Compound, Space group, System, Method, Remark, Result
Ga2Cu4MnTi, P4/mmm, "substitutional silver impurity at the titanium site (AgTi), 1 out of 4", r²SCAN, -, "near-Fermi-level density of states (DOS, window half-width ≈ 0.4 eV) 0.360 states/eV per atom; DOS spin polarization near E_F -0.83 %; M_tot per cell 16.53 Bohr magnetons; max. atomic spin moment m_s 3.967 Bohr magnetons"
Al4Ir2Mn, R-3m, -, MVS, -, "near-Fermi-level density of states (DOS, window half-width ≈ 0.2 eV) 0.251 states/eV per atom; DOS spin polarization near E_F -30.06 %; max. atomic spin moment m_s 3.653 Bohr magnetons"
Sn3InAg12, P4/mmm, "neutral vacancy on the tin sublattice (VSn) (site 1 of 2), 32 atoms/cell", r²SCAN, doubtful, "near-Fermi-level density of states (DOS, window half-width ≈ 0.4 eV) 0.316 states/eV per atom"
ZnInScSe3, Cmcm, "(110) facet, 7.5 Å thick film", HSE, -, ionisation energy 5.77 eV
Pd3Au, I4/mmm, -, r²SCAN, -, lattice parameter along the a axis 3.956 angstrom; cell parameter along the c axis 7.951 angstrom
Pd8Fe2Cr, C2/m, "(100) facet, 13.2 Å thick film", r²SCAN, not the ground state, average nearest-neighbour interatomic distance 2.585 angstrom; z_max − z_min of the slab's atomic positions 11.92 angstrom; closest atom–atom distance 2.445 angstrom
SrBaSi, F-43m, "(110) facet, 5.5 Å thick film", LDA, -, ionisation energy 1.81 eV
CdNa2GeO4, I-4, "neutral vacancy on the germanium sublattice (VGe), 40 atoms/cell", r²SCAN, -, M_tot per cell 4 Bohr magnetons; max. atomic spin moment m_s 0.962 Bohr magnetons
ErVO4 (erbium vanadate), I4_1/a, -, HSE, -, calculated band gap 4.26 eV
AlGa5P4As2, Pm, -, r²SCAN, -, lattice parameter along the a axis 6.766 angstrom; unit-cell parameter b 3.909 angstrom; cell parameter along the c axis 9.569 angstrom; lattice parameter β (conventional cell) 90.02 °
NiSrSi2, R3m, "(11-20) facet, 7.8 Å thick film", HSE03, -, work function φ 3.39 eV
Ga4VO8, C2/m, -, GW (G₀W₀@r²SCAN), -, calculated HOMO-LUMO energy gap ΔE_HL 2.384 eV
Ni5PdTe8, F-43m, -, MACE-MPA-0 (machine-learned potential), -, E_f -0.26 eV/atom
Nb4NiAs, P4/mcc, "(101) surface, 3.9 Å film", HSE, -, "near-Fermi-level density of states (DOS, window half-width ≈ 0.2 eV) 0.607 states/eV per atom"
Ru2YGeSi, -, "film with its surfaces parallel to the (100) planes, about 8 Å thick, with cobalt in place of the outermost ruthenium", GGA-PBEsol, -, average nearest-neighbour interatomic distance 2.391 angstrom; geometric thickness (center to center of the outermost atoms) 6.331 angstrom; minimum distance d_min from a substitution site to any atom in the rest of the slab 2.191 angstrom
NaKCsP, P-3m1, "(10-10) facet, 9.0 Å thick film", HLE16, -, ionisation energy 1.88 eV
Na4Sr2SeS3, Cm, -, GGA-PBEsol, -, E_f -1.49 eV/atom
NaK2I3, Immm, "neutral vacancy on the sodium sublattice (VNa), 30 atoms/cell", DD-r²SCANH, -, calculated largest spacing between adjacent energy levels near the Fermi level 5.203 eV; max. atomic spin moment m_s 0.075 Bohr magnetons
La4GeBiTe2, P2/m, "substitutional molybdenum impurity at the bismuth site (MoBi), 1 out of 4", r²SCAN+SOC, -, "near-Fermi-level density of states (DOS, window half-width ≈ 0.4 eV) 0.213 states/eV per atom"
Sn2FeMgO6, R3, "neutral native tin interstitial (Sn_i), supercell size: 40 atoms, reference: pure elements", r²SCAN, doubtful: the reference from which the result counts may be unsound, formation energy 5.22 eV
Al3NbTi2, P-3m1, "(11-20) facet, 4.5 Å thick film", GGA-PBEsol, -, average nearest-neighbour interatomic distance 2.672 angstrom; z_max − z_min of the slab's atomic positions 2.624 angstrom; closest atom–atom distance 2.616 angstrom
SnSi3S4Te4, P1, -, HSE06+D3(BJ), doubtful: it includes the strain energy of another functional's geometry, formation energy referenced to the P21/c phases of SiSTe and SnSTe 1.092 meV/atom
FePd7, Fmmm, "Pt substituting for Pd (next to 12 Pd), 1 in 28", HSE, -, "near-Fermi-level density of states (DOS, window half-width ≈ 0.4 eV) 0.487 states/eV per atom; DOS spin polarization near E_F -52.99 %; M_tot per cell 24.66 Bohr magnetons; max. atomic spin moment m_s 3.848 Bohr magnetons"
GaIn5Te4Se2, P3m1, "substitutional silicon impurity at the indium site (SiIn) (site 4 of 5), 1 out of 15", r²SCAN, -, "near-Fermi-level density of states (DOS, window half-width ≈ 0.4 eV) 0.374 states/eV per atom"